Compound; Space group; System; Theory; Remark; net magnetic moment μ [Bohr magnetons per atom]
ordered Zr0.5Ti0.5Co; Fm-3m; biaxial ε∥ = -2.4%, (111) plane; DFT-LDA; -; 0.00
CuCo2Sn2; Pmma; -; WC; -; 0.09
Fe2WCSn; P4/mmm; on the lattice of Fe2CrCSn; HSE06 hybrid DFT; -; 0.85
Fe2Pd3Pt2Ni; Pmm2; -; DFT-LDA; -; 0.95
Mn2NiAl3; P4/mmm; -; DFT (PBEsol); -; 0.70
FeIr4AgGa2; P4/mmm; -; r2SCAN meta-GGA; -; 0.55
C4H12Cl2CoN20; P4nc; -; vdW-DF; -; 0.03
MnNiSb2; P-3m1; -; r²SCAN+SOC; not the ground state; 1.03
VTi2Si2C5; P3m1; (11-20)-plane biaxial strain: +3%, cell clamped out of plane; r2SCAN meta-GGA; -; 0.09
CsCl-type uranium antimonide; -; -; HSE06 hybrid DFT; -; 1.52
V2MoS4Se2; P3m1; -; r²SCAN+rVV10; -; 0.22
CrRh; Pm-3m; -; WC; -; 1.53
C14H24N2NiO15P4; C2/c; at 1 GPa; r²SCAN+rVV10; -; 0.03
CdMn3Se2Te2; R3m; at 1.5 GPa; HSE06 hybrid DFT; not the ground state; 1.88
Ba2CuSi2O7; P-421m; at 6 GPa; HSE06 hybrid DFT; -; 0.08
nickel metaborate (NiB2O4); C2/c; up-up-down-down spin configuration; WC; -; 0.00
MgRhCo2C; P4/mmm; biaxial ε∥ = +1.5%, (001) plane; DFT-LDA; doubtful: the smearing may have much effect on the result; 0.13
ReNiSn; P-43m; -; DFT (PBEsol); -; 0.06
Ta2VS2Se4; P3m1; -; rev-vdW-DF2; -; 0.09
Mn3N2; I4/mmm; -; r2SCAN meta-GGA; -; 1.72
SnReS2Se2; P-3m1; -; DFT-LDA; -; 0.13
BaCoSe2O8; R-3; two-up, one-down spin sequence; LDA+U; -; 0.08
Rh5Co; P-3m1; biaxial ε∥ = +1%, (0001) plane; vdW-DF-cx; -; 0.31
Eu2AuGe; Fm-3m; -; DFT (PBEsol); -; 3.35